LDA run on CsRbAl₂S₄ (space group C2, no. 5) (remark: doubtful: it includes the strain energy of another functional's geometry) finished: ΔH_mix relative to RbAlS₂ (C2/c) and CsAlS₂ (C2/c) = -0.351 meV/atom